Formula; Symmetry; System; Functional; Result
Ti2Al5; R-3m; neutral Al-on-Ti antisite, 28-atom cell; optB88-vdW; density of states within about 0.4 eV of the Fermi level 0.613 states/eV per atom
TiPt₂PdSi₄; Pm, No. 6; antimony substituting for silicon (site 1 of 4), 25% Sb; GGA-PBE; density of states within about 0.4 eV of the Fermi level 0.564 states/eV per atom
RbTl2Bi; I4/mmm; under -0.8% of biaxial strain in the (001) plane; GGA-PBE; density of states within about 0.4 eV of the Fermi level 0.233 states/eV per atom
Nb2GaC MAX phase; P63/mmc; -; r²SCAN; density of states within about 0.4 eV of the Fermi level 0.383 states/eV per atom
CoPtSi2; Pmc21; -; LDA; density of states within about 0.4 eV of the Fermi level 0.277 states/eV per atom
YTi₂Ga₄; I4/mmm, No. 139; neutral titanium-on-gallium antisite, 28-atom cell; LDA; density of states within about 0.4 eV of the Fermi level 0.830 states/eV per atom
spinel FeCr2S4; Fd-3m; neutral S interstitial, 28-atom cell; r²SCAN; "density of states within about 0.4 eV of the Fermi level 0.249 states/eV per atom; spin polarisation near the Fermi level 95.93 %; net spin moment of the cell 8 μB; largest spin moment on one atom 3.261 μB"
SnWS₄; -; atomically thin sheet; GGA-PBEsol; density of states within about 0.4 eV of the Fermi level 0.295 states/eV per atom
PtNiGeSi; Pmn2₁, No. 31; lead substituting for platinum, 1 in 8; RPBE; density of states within about 0.4 eV of the Fermi level 0.355 states/eV per atom
NbMo2TaS8; P-6m2; -; PW91; density of states within about 0.4 eV of the Fermi level 0.347 states/eV per atom
Pt₆NiIrSi₈; Cm, No. 8; -; revTPSS; density of states within about 0.4 eV of the Fermi level 0.249 states/eV per atom
Fe8CN; Fm-3m; -; AM05; "density of states within about 0.4 eV of the Fermi level 1.057 states/eV per atom; spin polarisation near the Fermi level -37.99 %; largest spin moment on one atom 2.766 μB"